{"formula": "amorphous oxide of Ga and Zn in the atomic ratio 5:1", "case": "Ga atom (bonded to 4 O; 3.76 Å from the defect) at an O vacancy with two H 2.7 and 4.2 Å away (charge +2; as one H on metal and a hydroxyl; the missing O was bonded to 3 Ga; the metals nearest to the vacant site are Ga at 2.0 Å, Ga at 2.1 Å, Ga at 2.4 Å, Ga at 2.8 Å and Ga at 3.4 Å)", "xc": "r²SCAN", "remark": "such values missed their lab check; a learned potential made the glass", "quadrupole coupling C_Q of ⁷¹Ga [MHz]": -8.7, "field-gradient asymmetry η": 0.89}
{"formula": "amorphous oxide of In and Ga in the atomic ratio 1:1", "case": "Ga atom (bonded to 4 O; 3.71 Å from the defect) at an O vacancy (charge 0; the missing O was bonded to 2 In and 1 Ga; nearest metals Ga at 1.6 Å, In at 2.0 Å, In at 2.3 Å, In at 3.6 Å and In at 3.7 Å)", "xc": "LAK on r2SCAN geometries", "remark": "such values missed their lab check; a learned potential made the glass; the sign means little, as η is near 1", "quadrupole coupling C_Q of ⁷¹Ga [MHz]": -18.5}
{"formula": "amorphous oxide of In and Ga in the atomic ratio 2:1", "case": "Ga atom (bonded to 5 O at 1.83 to 2.29 Å), defect-free, quenched sample 5", "xc": "LAK on r2SCAN geometries", "remark": "such values missed their lab check; a learned potential made the glass", "quadrupole coupling C_Q of ⁷¹Ga [MHz]": 15.3}
{"formula": "amorphous oxide of Ga and Zn in the atomic ratio 1:1", "case": "Ga atom (bonded to 4 O at 1.78 to 1.89 Å) (the higher in coupling of 2 such), defect-free, quenched sample 4", "xc": "LAK on r2SCAN geometries", "remark": "such values missed their lab check; a learned potential made the glass; the sign means little, as η is near 1", "quadrupole coupling C_Q of ⁷¹Ga [MHz]": 18.1}